First-principles data

Crystal; Symmetry; System; Functional; Formation energy [eV]
rhombohedral Y₈PTe₄Se₃; R3̄m, No. 166; neutral interstitial He atom (Heᵢ), 32-atom simulation cell, with respect to the elemental phases; PET-MAD-S 1.6 (machine-learned potential); 1.5
hexagonal Sc₄CuC₂Sb; P6̄m2, No. 187; neutral Sb on the Cu site (SbCu), 32-atom simulation cell, with respect to the elemental phases; PBEsol; -2.1
orthorhombic Cs₂LiPO₄; Cmc2₁, No. 36; neutral Li vacancy (VLi), 32-atom simulation cell, with respect to the elemental phases; r2SCAN; 4.9
hexagonal Mg₂La; P6₃/mmc, No. 194; neutral La on the Mg site (LaMg) (site 2 of 2), 36-atom supercell, La-rich conditions; MACE-MPA-0 (machine-learned potential); 0.4